Calculated properties

We ran r2SCAN on Rh2Ni3 in Immm and found that its longest Ni–X distance (X = first-shell neighbor) is 2.607 Å.
We ran r2SCAN on Ni3Sn4 in C2/m (under 5 GPa) and found that its longest Ni–X distance (X = first-shell neighbor) is 2.707 Å and its dilatation ΔV/V is -3.969 %.
When Sc2Ni2Si in Immm ((001) in-plane biaxial strain of -1.5%) is calculated with r2SCAN, the longest Ni–X distance (X = first-shell neighbor) is 2.753 Å and the relative change in the (001) interplanar spacing is 1.547 %.
We ran r2SCAN on NbNi4Ga in C2/m ((010) in-plane biaxial strain of +1%) and found that its longest Ni–X distance (X = first-shell neighbor) is 2.770 Å and its relative change in the (010) interplanar spacing is -1.403 %.
When Sc2Ni2Ge in Immm (+2% biaxial strain in the (010) plane) is calculated with r2SCAN, the longest Ni–X distance (X = first-shell neighbor) is 2.833 Å and the relative change in the (010) interplanar spacing is -1.346 %.
When NbNi3 in Pmmn (+1% uniaxial deformation along [010]) is calculated with r2SCAN, the longest Ni–X distance (X = first-shell neighbor) is 2.685 Å and the mean lateral strain ε_lat is -0.281 %.
When NiAu2CuSn2 in Immm (+0.75% uniaxial deformation along [001]) is calculated with r2SCAN, the longest Ni–X distance (X = first-shell neighbor) is 2.876 Å and the mean lateral strain ε_lat is -0.302 %.
When Co4Ni in Immm is calculated with r2SCAN, the longest Ni–X distance (X = first-shell neighbor) is 2.482 Å.
We ran r2SCAN on base-centered orthorhombic (BCO) NiTi and found that its longest Ni–X distance (X = first-shell neighbor) is 2.898 Å.
We ran HSE06 on NiPtAg2O4 in P2/m (-3% uniaxial strain along [010]) and found that its longest Ni–X distance (X = first-shell neighbor) is 1.870 Å and its mean lateral strain ε_lat is 0.682 %.
We ran r2SCAN on NbNi2 in Cmcm ((001) in-plane biaxial strain of +0.8%) and found that its longest Ni–X distance (X = first-shell neighbor) is 2.935 Å and its relative change in the (001) interplanar spacing is -0.749 %.
When Pt2Mo-type VNi2 (+3% uniaxial deformation along [001]) is calculated with r2SCAN, the longest Ni–X distance (X = first-shell neighbor) is 2.589 Å and the mean lateral strain ε_lat is -0.851 %.